{"compound": "clean Si(001)-2×1, strained by −1.5% in its plane", "system": "reaction AsH3(g) → AsH2* + H* (dissociative adsorption) at the two atoms of one dimer (bare Si and bare Si), 2.29 nm² cell", "method": "r2SCAN+rVV10", "remark": "not checked against measurements", "pre-reaction adsorption energy, negative when bound [eV]": -1.01, "E(product) − E(separated reactants) [eV]": -2.49}
{"compound": "silanol-terminated SiO2(101) in the α-cristobalite structure, α_OH = 4.9 OH/nm² (single silanols only)", "system": "reaction O-AlMe2* + H → O-AlMe* + CH4 (ligand's removal by a hydrogen atom; following O-H* + AlMe3 → O-AlMe2* + CH4; the grafted Al is bonded to one O and one OH of the surface), surface cell area 1.63 nm²", "method": "RPBE//r2SCAN+rVV10", "remark": "not checked against measurements", "pre-reaction adsorption energy, negative when bound [eV]": 0.06, "energy of the separated products relative to the separated reactants [eV]": -1.25, "E(adsorbed products) − E(separated reactants), before desorption [eV]": -1.17, "energy cost of desorbing the gaseous product from the surface [eV]": -0.08}